Calculated properties

CoBaSeSO8 (Cm, No. 8), spins up-up-down by DFT (LDA) (remark: doubtful) → energy relative to the parallel start 18.70 meV per Co atom
Co3Pd (P63/mmc, No. 194), spins 120° order by DFT-r2SCAN (remark: doubtful) → energy relative to the parallel start 518.6 meV per Co atom
CoMo2Ti (Imm2, No. 44), spins up-down-up-down by DFT-r2SCAN (remark: doubtful) → energy relative to the parallel start 13.44 meV per Co atom
PtCoIr2 (P4mm, No. 99), spins up-up-down-down by DFT (LDA) (remark: doubtful) → energy relative to the parallel start 34.00 meV per Co atom
CoIr5 (Amm2, No. 38), spins up-down-up-down by DFT-PBEsol (remark: doubtful) → energy relative to the parallel start 13.18 meV per Co atom